DFT results

Pb2Cr3As2O2 (space group I-4m2, No. 119), -3% biaxial strain in the (001) plane / PBEsol / magnetization M 0.36 μB per atom